Computed values

We ran HSE06 hybrid DFT on a monoclinic Cr₅W(100) slab [C2/m] (8.6 Å thick film) and found that its density of states within about 0.2 eV of the Fermi level is 0.557 states/eV per atom.
When a rhombohedral CoIr₂Ti₄(10-11) slab [R-3m] (10.9 Å thick film) is calculated with HSE06 hybrid DFT (remark: doubtful: the run may have ended in a false, metastable or unconverged electronic or spin state), the density of states within about 0.2 eV of the Fermi level is 0.449 states/eV per atom, the spin polarisation near the Fermi level is 2.33 % and the largest spin moment on one atom is 1.853 μB.
We ran GGA-PBEsol on the (100) surface of Pt2CuIn [I4/mmm] (6.0 Å film) and found that its density of states within about 0.2 eV of the Fermi level is 0.395 states/eV per atom.
We ran GGA-PBEsol on a trigonal SnTe₂(0001) slab [P-3m1] (11.4 Å thick film) and found that its density of states within about 0.2 eV of the Fermi level is 0.398 states/eV per atom.
We ran r2SCAN meta-GGA on a monoclinic Ru₅Nb₃Ti₂(100) slab [C2/m] (12.9 Å thick film) and found that its density of states within about 0.2 eV of the Fermi level is 0.686 states/eV per atom.
When an orthorhombic Ni₂Fe₃(100) slab [Pmna] (6.0 Å thick film) is calculated with DFT-LDA, the density of states within about 0.2 eV of the Fermi level is 1.107 states/eV per atom, the spin polarisation near the Fermi level is -69.80 % and the largest spin moment on one atom is 2.846 μB.
When a tetragonal Ni₄SrP₂(001) slab [P4₂/mnm] (3.5 Å thick film) is calculated with r2SCAN+rVV10 (remark: doubtful), the density of states within about 0.2 eV of the Fermi level is 0.787 states/eV per atom.
We ran GGA-PBEsol on an orthorhombic Y₂Ge₃(001) slab [Immm] (8.3 Å thick film) and found that its density of states within about 0.2 eV of the Fermi level is 0.593 states/eV per atom.
We ran r2SCAN meta-GGA on a sheet of TiMoSeTe3 [C2/m] (2 layers) and found that its density of states within about 0.2 eV of the Fermi level is 0.619 states/eV per atom.
When a monoclinic Mo₆TaTi₂(010) slab [C2/m] (13.2 Å thick film) is calculated with r2SCAN meta-GGA, the density of states within about 0.2 eV of the Fermi level is 0.888 states/eV per atom.
When Mn2NiAl3 [P4/mmm] is calculated with HSE06 hybrid DFT, the density of states within about 0.2 eV of the Fermi level is 0.330 states/eV per atom, the spin polarisation near the Fermi level is -25.57 % and the largest spin moment on one atom is 3.607 μB.
We ran GGA-PBEsol on a (110)-oriented film of Zr₄NS (t_film ≈ 8 Å, surface ∥ parent {100}_tet, Te replacing the outermost S) and found that its density of states within about 0.2 eV of the Fermi level is 0.777 states/eV per atom.